[r2SCAN] MgNiSn2 [Cmmm], (100) surface, 11.5 Å film: E_surf = 0.85 J m-2
[PBEsol] Co2PdNi3 [C2/m], (100) surface, 8.2 Å thick film: E_surf = 2.16 J m-2